Calculated properties

NpB6 (space group Pm-3m) / DFT-PBE / density: 7.35 g/cm³ / energy above competing phases: 44 meV/atom / cohesive energy: 6.39 eV/atom / states at Fermi level: 0.63 per eV per atom
antiperovskite AlSc$_{3}$C (space group Pm$\bar{3}$m) / DFT-PBE / density: 3.15 g/cm³ / energy above competing phases: -140 meV/atom / cohesive energy: 5.33 eV/atom / states at Fermi level: 0.12 per eV per atom